Simulation summary

Formula & Symmetry & Method & Result \\
\hline
RbPuTeBr2 & No. 63 & r²SCAN+rVV10 & computed band-gap energy 0.30 eV \\
Cs6ZnCl8 & No. 148 & r²SCAN+rVV10 & mh* (ab plane) 10 m_e; hole effective mass along the c axis 11 m_e \\
VSbS2 & No. 15 & r²SCAN & S 3p PDOS per atom integrated over occupied states 4.7; S 3p-band center vs. EF (occupied states) -3.70 eV \\
NbIrIn & No. 189 & r²SCAN & Re(ε) at 633 nm 14; dielectric loss factor ε″ at 633 nm wavelength 33 \\